| Formula | Symmetry | System | Functional | Remark | Result |
|---|---|---|---|---|---|
| bilayer PtS2 (antiparallel, midway between AbC AcB and AbC BaC) | - | stacking listed bottom to top, anions in uppercase, under an out-of-plane electric field D/ε0, positive pointing up, fixed atomic positions | rev-vdW-DF2 | not checked against measurements | energy relative to AbC AcB stacking at -2 V/nm 23.89 meV per unit cell; energy relative to AbC AcB stacking at -1 V/nm 24.57 meV per unit cell; energy relative to AbC AcB stacking at -0.4 V/nm 24.97 meV per unit cell; energy relative to AbC AcB stacking at 0 V/nm 25.22 meV per unit cell; energy relative to AbC AcB stacking at 0.4 V/nm 25.47 meV per unit cell; energy relative to AbC AcB stacking at 1 V/nm 25.84 meV per unit cell |
| alpha-Al2O3 | #167 | pair made of a H interstitial defect and N replacing O, charge -1, spin 1/2, about C1 symmetry, nucleus: Al with 6 O at 1.88 to 1.97 Å and 1 H at 1.93 Å, 1.93 Å from the atom with the most spin | hybrid DFT (HSE06) | this charge is never the stable one | quadrupole coupling eQVzz/h of ²⁷Al 0.83 MHz; field-gradient asymmetry η 0.41; net spin on the atom (in its Voronoi cell) 0.005 electrons; net s spin on the atom (in its PAW sphere) -0.003 electrons; net p spin on the atom (in its PAW sphere) 0.001 electrons; net d spin on the atom (in its PAW sphere) 0.006 electrons |
| cubic Y2O3 | #206 | pair made of an O monovacancy and an O monovacancy, charge -1, spin 1/2, about C2 symmetry, nucleus: O with 4 Y at 2.22 to 2.34 Å, 2.34 Å from the atom with the most spin, mean of 2 alike | PBEsol on HSE06 geometries | - | isotropic ¹⁷O hyperfine coupling a -3.07 MHz; axial ¹⁷O hyperfine coupling b (A∥ = a + 2b) -2.21 MHz; quadrupole coupling eQVzz/h of ¹⁷O -1.08 MHz; net spin on the atom (in its Voronoi cell) 0.047 electrons |
| clean Si0.75Ge0.25(001)-(2×1) surface of a layer commensurate with the silicon lattice (−1.0% in-plane strain) | - | reaction GeH4(g) → GeH3* + H* (dissociative adsorption; GeH3 goes to the Ge atom and H to the Si atom) at the two atoms of one dimer (bare Si and bare Ge), 2.36 nm² slab cell | RPBE//r2SCAN+rVV10 | r2SCAN+rVV10 missed its lab check on barriers; one random arrangement of the alloy; other bonds change too; the product isn't quite the equation's | reverse barrier 1.63 eV |
| O_i near the a-Al2O3/a-InGa3Zn2O8 interface | - | 0.9 Å into the amorphous InGa3Zn2O8 from interface 2, bonded to 1 Al + 1 In + 1 O at charge +2, bonded to 1 Ga + 1 In + 1 Zn at charge -2 | hybrid DFT (HSE06) | one site in one model; the defect moves or rebonds away from this site; its depth differs with its charge | net spin moment (charge state -1) 1 μB; length of the O atom's shortest bond, to Ga (charge state -1) 1.886 Å; intrinsic atomic orbital (IAO) charge of the O atom (charge state -1) -0.88 e; largest Hirshfeld spin of one atom, on O (charge state -1) 0.48 μB |
| gaseous FeI2(CO)3⁺ | - | doublet, rearranged, cation of: tricarbonyldiiodoiron | PBE0-D3(BJ)//ωB97X-D3(BJ) | the quartet is spin-contaminated, so the true gap may differ much; a ground state's spin is unsure; lacks the spin-orbit correction | electronic energy of the quartet relative to the doublet 0.10 eV |
| zinc-doped ZrO2, antipolar orthorhombic phase (Pbca), 9.38% of cation sites doped, 4.69% of oxygen sites vacant as compensation | - | no applied stress, one SQS realization with cell contents Zr29Zn3O61 | DFT (r2SCAN) | not checked against measurements | energy relative to the polar Pca21 phase -13.3 meV per formula unit |
| beta-Si3N4 | P63/m | Sc on Si's site, charge -1, no free-carrier scattering, 1e20 defects/cm³, averaged over directions | HSE06 (partly with r2SCAN force constants) + T-matrix and Boltzmann transport | the same calculation in r2SCAN missed its lab check on dopants that give free carriers; the defect's scattering is probably a little low; this method makes the pure crystal's conductivity far too high | added thermal resistivity at 300 K 7.4 m K/kW |